Calculated properties

## Y at the Σ5 (210)[001] symmetric tilt grain boundary in bcc Mo, one solute atom per 0.89 nm²
RPBE results
remark: only its sign in r2SCAN was checked against measurements
Rice-Wang strengthening energy per solute atom (positive = strengthening, negative = embrittling), solute in its most stable site on either fracture surface: -1.90 eV

## Si32C16O48H32 model of organosilicate glass (SiCOH) in which one bridge in four is CH2, reaction Si-C + H2S → Si-SH + H-C of one molecule with one Si-C bond, bond with min. ETS among those tested
rev-vdW-DF2 on r²SCAN+rVV10 geometries results
remark: barely checked against measurements; the glass is a bond-switching model; probably about 0.2 eV too low, to judge by coupled cluster on molecules
barrier height from the molecule's lowest-energy configuration adjacent to the bond: 2.31 eV

## otherwise clean silicon (001) surface with 2×1 periodicity and a single germanium atom immediately below the reaction site, reaction SiH2Cl* → SiH2* + Cl* (decomposition of an adsorbed fragment; the group's Cl moves to a surface Si atom that is three or more bonds from its site, and its Si atom bonds to a surface Si atom that is two bonds from its site) at the two atoms of one dimer (Si-SiH2Cl and Si-Cl), 2.36 nm² simulation cell
HSE06-D3(BJ)//r²SCAN+rVV10 results
remark: not checked against measurements; a state with two lone dangling bonds may have a lower, spin-polarized form; the reference surface relaxed to a lower form
reaction energy: -0.51 eV

## shorted FeCAP made of (001)-oriented Pca21 Hf0.5Zr0.5O2 and W(110) electrodes, 8 cation planes, ordered alloy film, bcc W strained in-plane to the film, monodomain with abrupt interfaces, P from cubic fluorite, top electrode's first atomic layer swapped entirely for Pt, down-polarized (away from the top interface)
PBEsol with a finer k-mesh on r²SCAN+rVV10 geometries results
remark: the same calculation in HSE06 missed its lab check; an electrode reconstructed
Φn (P pointing away from the interface): 1.96 eV
n-type Schottky barrier with polarisation pointing towards the interface: 1.78 eV
p-type Schottky barrier with polarisation pointing away from the interface: 2.06 eV
hole barrier Φh at the interface with positive bound polarization charge: 2.24 eV

## O-site F in amorphous Ga-Zn mixed oxide ([Ga]:[Zn] = 1:1), O site, d(Ga–O) = 1.84, 1.86 Å and d(Zn–O) = 1.94 Å in the defect-free cell
HISS results
remark: a learned potential made the glass; not checked against measurements; one site in one model
Fermi level, counted upwards from the conduction band minimum, at which the ion takes two electrons and parts into a neutral O vacancy and a distant ion (charge +1): -0.21 eV

## unsupported 6-cation-layer ZrO2 (111) slab cleaved from the monoclinic P21/c phase, bare slab, 2 Al_Zr + 1 V_O per 49 Å² cell, Al in the 2nd cation layer
one-shot HSE06 on r²SCAN+rVV10 orbitals and geometries results
remark: not checked against measurements
energy to dissolve Al from α-alumina, with the displaced host cations forming monoclinic ZrO2: 1.014 eV per Al

## tantalum mononitride (space group P-6m2, No. 187), one P atom captured by the N monovacancy, P coordination: 6 Ta + 8 N, incl. E_f of the N vacancy, μ_P from P2(g), μ_N from elemental N
r²SCAN+rVV10 on rescaled r²SCAN geometries results
remark: not checked against measurements
dissolution energy neglecting zero-point vibrations: 2.32 eV
heat of solution with the ZPE correction calculated in r2SCAN: 2.39 eV

## Lu-doped polar orthorhombic ZrO2 (Pca2₁) with Lu on 6.25% of cation sites and charge-compensating vacancies on 1.56% of O sites, (001)-oriented film at -2% epitaxial strain, biaxial, one Zr30Lu2O63 special quasirandom structure, uniform switching through the t-phase
r²SCAN+rVV10 results
remark: this method missed its lab check; real films switch at far lower fields
intrinsic coercive field for forward switching, from the steepest slope of the energy path: 7.9 MV/cm
ideal coercive field from the steepest point of the switching energy profile, backward: 7.3 MV/cm

## protonolysis reaction Ta(CH3)3(NH2)Cl(g) + NH3(g) → Ta(CH3)3(NH2)2(g) + HCl(g)
r²SCAN-D4//ωB97X-D3(BJ) results
remark: the same calculation in ωB97M-V missed its lab check on transition metals' reaction enthalpies
ΔH_rxn at 298 K: 90.6 kJ/mol

## amorphous phase of In-Ga-Zn-O with 2:1:3 cation stoichiometry, O atom (bonded to 2 In, 1 Ga and 1 Zn; 3.06 Å from the defect) at interstitial H (charge -1; as H on metal; nearest metals In at 1.9 Å, In at 2.0 Å, In at 3.0 Å, Zn at 3.5 Å and Zn at 3.6 Å)
r²SCAN results
remark: not checked against measurements; a learned potential made the glass; usually not the lowest form at this charge; includes a lasting rearrangement of the glass; without the cell's charged background, about 0.2 eV higher per unit of positive charge; with the core hole its sign may differ
initial-state O 1s core-level binding energy shift relative to the O average in the defect-free film: 0.37 eV
O 1s BE shift (initial state only, same atom, defective minus pristine): 0.13 eV

## Ta2N (space group P-31m), P migration by the interstitial mechanism, at rest P takes a site of N and pushes that atom out, at the highest saddle for diffusion in three dimensions, P next to 6 Ta and 1 N, host N displaced off the lattice sites
r²SCAN results
QTAIM atomic charge q(P): -1.58 e
V_Bader(P): 15.3 Å^3

## Be-doped polar orthorhombic ZrO2 (Pca2₁) with Be on 3.12% of cation sites and charge-compensating vacancies on 1.56% of O sites, (111) film, in-plane biaxial strain -2%, a single quasi-random Zr31BeO63 configuration, best (lowest) unconstrained path found for reversing P in 32 f.u.
LDA results
remark: not checked against measurements; the path passes a structure below both polar states
transition-state energy for polarization switching, relative to the initial polar state: 14.5 meV per formula unit